Computed values

Calculations on ordered PbGe₀.₅Sn₀.₅ in Pmm2, No. 25 (under an applied pressure of 1.5 GPa) with DFT-r2SCAN (remark: without LO-TO splitting) yield a top zone-centre optical mode of 203 cm-1.
Calculations on gamma-iron disilicide (biaxially strained by -0.5% in the (111) plane) with DFT-PBEsol (remark: without LO-TO splitting) yield a top zone-centre optical mode of 331 cm-1.
With DFT-PBEsol, we obtain for Cu5Ga in Cmmm (remark: without LO-TO splitting) a top zone-centre optical mode of 240 cm-1.
With DFT-HSE06, we obtain for BaSrGa₄S₄Se₄ in C222, No. 21 (under an applied pressure of 4 GPa) (remark: without LO-TO splitting) a top zone-centre optical mode of 398 cm-1.
Calculations on BaAuP in I4₁md, No. 109 with DFT-PBEsol (remark: without LO-TO splitting) yield a top zone-centre optical mode of 281 cm-1.
With AM05, we obtain for GeTiN₂O in I4mm, No. 107 (remark: without LO-TO splitting) a top zone-centre optical mode of 869 cm-1.
With PET-OMat-S (machine-learned potential), we obtain for AcAg₂BS₄ in I222, No. 23 (uniaxially strained by -3.6% along [100], zero transverse strain) (remark: without LO-TO splitting) a top zone-centre optical mode of 639 cm-1.
Calculations on RbCd₄P₂As in R3̄m, No. 166 with MACE-MPA-0 (machine-learned potential) (remark: without LO-TO splitting) yield a top zone-centre optical mode of 241 cm-1.
With DFT (LDA), we obtain for TiWCr2 in Fm-3m (remark: without LO-TO splitting) a top zone-centre optical mode of 318 cm-1.
With DFT-PBEsol, we obtain for Ga7P3As2Sb2 in R3m (remark: without LO-TO splitting) a top zone-centre optical mode of 359 cm-1.
With DFT-r2SCAN, we obtain for HfMo₅Ga₂ in P4̄m2, No. 115 (remark: without LO-TO splitting) a top zone-centre optical mode of 283 cm-1.
Calculations on NaPd₂H in Fd3̄m, No. 227 with optB88-vdW (remark: without LO-TO splitting) yield a top zone-centre optical mode of 1329 cm-1.
With PET-MAD-S 1.6 (machine-learned potential), we obtain for V₂Pt₃Ir₃ in P6̄m2, No. 187 (remark: without LO-TO splitting) a top zone-centre optical mode of 241 cm-1.
With DFT-PBEsol, we obtain for MnFeSi₈ in Cmmm, No. 65 (remark: without LO-TO splitting) a top zone-centre optical mode of 446 cm-1.
Calculations on LuAuSSe in R3̄m, No. 166 with DFT-PBEsol (remark: without LO-TO splitting) yield a top zone-centre optical mode of 292 cm-1.
Calculations on ordered AgIn₂.₅Al₀.₅ in I4/mmm, No. 139 with DFT-PBEsol (remark: without LO-TO splitting) yield a top zone-centre optical mode of 187 cm-1.
Calculations on Pd₂B in Pnnm, No. 58 (biaxially strained by -3.6% in the (100) plane) with DFT-r2SCAN (remark: without LO-TO splitting) yield a top zone-centre optical mode of 611 cm-1.
Calculations on Pb₃MgSe₂Te₂ in R3m, No. 160 with PET-MAD-S 1.6 (machine-learned potential) (remark: without LO-TO splitting) yield a top zone-centre optical mode of 220 cm-1.
Calculations on Cs₃LiMoWO₈ in P3m1, No. 156 with DFT-r2SCAN (remark: without LO-TO splitting) yield a top zone-centre optical mode of 956 cm-1.
With EAM (force field), we obtain for CoPt₃Al₄ in R3, No. 146 (under an applied pressure of 3 GPa) (remark: without LO-TO splitting) a top zone-centre optical mode of 332 cm-1.
Calculations on AuInPd₂ in P4/mmm, No. 123 with PET-OMat-S (machine-learned potential) (remark: without LO-TO splitting) yield a top zone-centre optical mode of 156 cm-1.
Calculations on ZrSeS in P2/m, No. 10 with rVV10 (remark: without LO-TO splitting) yield a top zone-centre optical mode of 300 cm-1.
Calculations on Li₃PSe₃S in Cm, No. 8 with DFT-r2SCAN (remark: without LO-TO splitting) yield a top zone-centre optical mode of 512 cm-1.
With MACE-MPA-0 (machine-learned potential), we obtain for Sc₂CuAl₃ in R3̄m, No. 166 (remark: without LO-TO splitting) a top zone-centre optical mode of 411 cm-1.